First-principles data

Formula	Case	Theory	Remark	Segregation energy (from the interior of Si0.5Ge0.5) [eV]	Potential step from the dopant (rise of SiO2's bands against Si0.5Ge0.5's) [eV]
Sn_Ge or Sn_Si at the SiO2/Si0.5Ge0.5(001) interface	1.62·10¹⁴ at./cm²	r2SCAN meta-GGA	an idealized interface; this method failed its lab check	-0.13	-0.01